When Zn6InGa6 intermetallic (Immm) is calculated with r2SCAN meta-GGA, the electrons per atom (filled shells, Zn 3d) is 10, the band centre from the Fermi level (filled shells, Zn 3d) is -8.01 eV, the electrons per atom (filled shells, In 5s) is 1.4, the band centre from the Fermi level (filled shells, In 5s) is -4.19 eV, the electrons per atom (filled shells, In 5p) is 1.7 and the band centre from the Fermi level (filled shells, In 5p) is -4.86 eV.